crystal	symmetry	case	lab value	functional	calculated bandgap [eV]
(110) C$_{2}$CrNb$_{2}$W surface	P4mm, tetragonal	11.1 Å film	-	LDA	0.00
Fe$_{2}$HfSi$_{2}$	Pbcm, orthorhombic	-	-	r2SCAN	0.00
AlB$_{2}$GaP$_{4}$	Cm, monoclinic	-	-	optB88-vdW	0.85
(010) Al$_{3}$Au$_{2}$NiSc$_{2}$Zr surface	Amm2, orthorhombic	18.7 Å film	-	HSE06	0.00
BiNbTi$_{2}$Zr$_{4}$	Amm2, orthorhombic	-	-	HSE06	0.00
(11$\bar{2}$0) GePdTi surface	P$\bar{6}$m2, hexagonal	10.6 Å film	-	PBEsol	0.00
rocksalt potassium bromide	Fm$\bar{3}$m, cubic	-	band gap = 7.4 eV (rock salt, mostly low-temperature values)	SCAN	5.06
AlCaPt	Pbcm, orthorhombic	-	-	r2SCAN	0.00